First-principles data

formula & symmetry & system & theory & remark & result & expt. \\
\hline
CoAlO3 & R-3 & (0001) surface, 8.6 Å film & GGA-PBE & doubtful: it includes the strain energy of another functional's geometry & surface formation energy 1.41 J/m² & - \\
WTeSe & Pm, monoclinic & nanosheet, layer count 2 & LDA & - & workfunction 4.75 eV & - \\
(001) FeSi-type cobalt monosilicide surface & - & d$_{slab}$ = 4.4 Å & WC & - & workfunction 4.56 eV & CoSi (P213): work function = 4.87 eV (polycrystal) \\
B2 CoFe & - & - & GGA-PBE & - & net magnetic moment μ 2.27 μB/atom & saturation moment per atom = 2.5 μB (0 K) \\
Ge$_3$C & P$\bar{6}$m2, hexagonal & point defect V$_{\mathrm{C}}$ (q = 0), 32-atom cell, Ge-rich growth conditions & MACE-MPA-0 (machine-learned potential) & - & formation enthalpy 1.27 eV & - \\
willemite-II silicon nitride & - & point defect H$_{\mathrm{i}}$ (q = 0), 28-atom cell, N-rich growth conditions & r²SCAN & - & formation enthalpy 3.73 eV & - \\
Hf$_2$Nb$_2$C$_2$PN & I4/mmm, tetragonal & point defect V$_{\mathrm{P}}$ (q = 0), 32-atom supercell & GGA-PBEsol & - & N(E) within ~0.4 eV of E$_F$ 0.382 states/eV per atom & - \\
romarchite (tin monoxide) & - & nanosheet, layer count 4 & LDA & - & electron affinity χ 4.18 eV & SnO (P4/nmm): electron affinity = 3.8 eV (printed film about 4 nm thick, UPS) \\
(11$\bar{2}$0) hexagonal gallium phosphide surface & - & d$_{slab}$ = 9.6 Å & HSE06@PBE & - & electron affinity χ 3.63 eV & GaP (cubic, F-43m): electron affinity = 4 eV \\
Hf3ZrS8 & P-3m1 & neutral S vacancy (site 2 of 4), 36-atom cell & r²SCAN & doubtful: the moment doesn't fit the electron count, so bands are partly filled on this k-mesh & total spin magnetic moment of the cell 1.485 μ_B; largest single-site spin moment (m$_{max}$) 0.276 μ_B & - \\
As$_2$Te$_3$ (arsenic tritelluride) & - & nanosheet & GGA-PBE & - & electron affinity χ 4.21 eV & - \\
AlIn$_3$As$_4$ & P$\bar{4}$3m, cubic & - & r²SCAN & doubtful: it includes the strain energy of another functional's geometry & formation enthalpy -0.45 eV atom⁻¹ & - \\
(100) Al$_3$Sn surface & I4/mmm, tetragonal & d$_{slab}$ = 4.3 Å & PET-OMAD-S (machine-learned potential) & - & surface formation energy 0.66 J/m² & - \\
Sn$_4$Ge$_3$C & P$\bar{4}$3m, cubic & - & GGA-PBE & - & density ρ 5.625 g/cc; ⟨d$_{NN}$⟩ 2.446 Å; unit-cell edge length a 5.925 Å; average bond length from Ge to its 4 closest atoms 2.658 Å; average bond length from C to its 4 closest atoms 2.319 Å & - \\
Hf$_3$Zr$_2$N$_5$ & Immm, orthorhombic & - & PET-OMAD-S (machine-learned potential) & - & lowest ω$_{opt}$(Γ) (< 0 if imaginary) 106.0 cm^-1 & - \\
Zr3Hf3N8 & Imm2 & neutral Zr vacancy (6-fold site), 28-atom cell & HSE & doubtful: the moment doesn't fit the electron count, so bands are partly filled on this k-mesh & calculated largest energy gap near the Fermi level 0.771 eV; calculated E$_{LUMO}$ − E$_{HOMO}$ 0.000 eV; total spin magnetic moment of the cell 2.5 μ_B; largest single-site spin moment (m$_{max}$) 0.328 μ_B & - \\
AuBr & P42/ncm & sheet, 3 layers & HSE06@PBE & - & calculated E$_{gap}$ 2.51 eV & - \\
Bi2Te2S & - & sheet & GGA-PBE & - & mixing energy relative to isostructural Bi$_2$Te$_3$ and Bi$_2$S$_3$ sheets 30.63 meV per atom & - \\
(11$\bar{2}$0) In$_2$PAs surface & R$\bar{3}$m, rhombohedral & d$_{slab}$ = 7.8 Å & GGA-PBE & doubtful: it includes the strain energy of another functional's geometry & surface formation energy 0.47 J/m² & - \\
NiIrGe & P4/nmm, tetragonal & - & GGA-PBEsol & - & formation enthalpy -0.18 eV atom⁻¹ & - \\
3C-germanium carbide & - & point defect V$_{\mathrm{C}}$ (q = 0), 32-atom supercell & GGA-PBEsol & doubtful: the moment doesn't fit the electron count, so bands are partly filled on this k-mesh & total spin magnetic moment of the cell 0.667 μ_B; largest single-site spin moment (m$_{max}$) 0.032 μ_B & - \\
(100) monoclinic GaAlO$_3$ surface & - & d$_{slab}$ = 6.0 Å & LDA & doubtful: it includes the strain energy of another functional's geometry & surface formation energy 0.72 J/m² & - \\
Ta2O5 & Cmmm & (110) surface, 11.0 Å film & LDA & - & calculated E$_{gap}$ 2.40 eV & bulk Ta2O5 (phase not stated): band gap = 3.9 eV \\
Li$_4$Ge$_2$Se$_5$S & P1, triclinic & - & r²SCAN & doubtful: it includes the strain energy of another functional's geometry & formation energy referenced to the Cc phases of Li$_2$GeS$_3$ and Li$_2$GeSe$_3$ 11.07 meV per atom & - \\